DFT results

Crystal  Symmetry  System  Functional  Result
barium zirconium tin oxide (Ba₂ZrSnO₆)  No. 123  P4/mmm ordered phase, 33% dissimilar pairs  PBE  ρ_calc 6.510 g/cm3; average distance from each atom to its closest neighbor 2.263 Å
chalcopyrite LiInTe₂  No. 122  -  r²SCAN+D3(BJ)  Voigt–Reuss–Hill shear modulus 11.90 GPa; Hill Young's modulus EH 31.29 GPa; stiffness matrix element C11 36.64 GPa; stiffness matrix element C12 21.33 GPa; stiffness matrix element C13 24.56 GPa
Cd4Te3Se  P-43m  +1% biaxial strain in the (111) plane  GLLB-SC  calculated direct gap Eg,dir 1.024 eV
Hf₃GeO₈  No. 215  -  CHGNet 0.3.0 (machine-learned potential)  volume per atom 10.8 A^3/atom